Crystal; Space group; System; Method; Remark; Result
In₅Ag; -; thin film exposing the (110) face, roughly 9 Å in thickness, outermost In sites occupied by Zn; vdW-DF2; doubtful; average DOS within approximately ±0.2 eV of the Fermi level 0.452 states/eV per atom
Ta3Ni2; I4/mmm; -; DFT-r2SCAN; -; theoretical bandgap 0.00 eV